Simulation summary

amorphous SiO2 with 4.1 OH per nm², carrying the product of O-H* + Mo(cht)(CO)3 → O-Mo(CO)3(cht·H)*, H2 adsorbed, 10 Pa gas pressure, 1.45 nm² cell by transition-state theory on HSE06-D3(BJ)//r2SCAN+rVV10 (remark: not checked against measurements; one patch of a glass that a learned potential made; the slab has a lower form) -> log10 of the equilibrium fractional coverage by the intact molecule, ignoring reactions (250 °C) -7.4